Simulation summary

NaOH·2H2O (space group I4mm) by r²SCAN+rVV10 → ΔE$_f$ -1.15 eV/atom